Crystal  Space group  Case  Method  Remark  Result
tetragonal ZrO₂ (zirconia)  P4₂/nmc  tetragonal phase, tensile loading in the [110] direction, all other stress components relaxed  RPBE  the same calculation in r2SCAN missed its lab check; in r2SCAN an instability sets in before the peak  theoretical tensile strength, taken at the first true-stress peak 74.3 GPa
hydroxyl-terminated alpha-Al₂O₃(11̄02) with 4.1 terminal and 4.1 bridging OH groups per square nanometer  -  surface O atom (bonded to H and Al, and to Si of the adsorbate; accepting an H bond from O, donating an H bond to Cl; 0.2 Å above the adsorbate-free surface's top heavy atom) beside reacted SiMe3Cl (split into C3H9Si (on O) and Cl (on Al)), 0.82 nm⁻² coverage  r²SCAN on r²SCAN+rVV10 geometries  other products may be lower  Q_Bader of O (ground state) -1.55 e; Bader charge of O with the core hole (hole charge included) -0.93 e